Computed values

Within r2SCAN, GaPtRuNb (I-4m2, no. 119) is found to have a wavelength of the dip in reflectivity of 630 nm and a minimum reflectance of the dip of 53 %.
RhNi2Ti3 (P4/mmm, no. 123) was studied in r2SCAN, where its wavelength of the dip in reflectivity equals 600 nm and its minimum reflectance of the dip equals 36 %.
GaNiCoFe (F-43m, no. 216) was studied in r2SCAN, where its wavelength of the dip in reflectivity equals 550 nm and its minimum reflectance of the dip equals 44 %.
SnNiLa3 (P6_3/mmc, no. 194) was studied in r2SCAN, where its wavelength of the dip in reflectivity equals 470 nm and its minimum reflectance of the dip equals 46 %.
Within r2SCAN, Ga2AuCs (Cmcm, no. 63) is found to have a wavelength of the dip in reflectivity of 490 nm and a minimum reflectance of the dip of 37 %.
Al4ZnAg3La2 (P-4m2, no. 115) was studied in r2SCAN, where its wavelength of the dip in reflectivity equals 700 nm and its minimum reflectance of the dip equals 47 %.
Within r2SCAN, SnPd6Sr2B (R-3m, no. 166) is found to have a wavelength of the dip in reflectivity of 720 nm and a minimum reflectance of the dip of 44 %.
Within r2SCAN, Al5ZnLa6 (Cmmm, no. 65) is found to have a wavelength of the dip in reflectivity of 600 nm and a minimum reflectance of the dip of 55 %.
Zn4NbHf (F-43m, no. 216) was studied in r2SCAN, where its wavelength of the dip in reflectivity equals 430 nm and its minimum reflectance of the dip equals 44 %.
Within r2SCAN, LaMgIn4O8 (R3m) is found to have a wavelength of the dip in reflectivity of 620 nm and a minimum reflectance of the dip of 4 %.
Within r2SCAN, PtRbGe2 (Cmcm, no. 63) is found to have a wavelength of the dip in reflectivity of 620 nm and a minimum reflectance of the dip of 43 %.
RuCoSrSi2 (I-4m2, no. 119) was studied in r2SCAN, where its wavelength of the dip in reflectivity equals 470 nm and its minimum reflectance of the dip equals 37 %.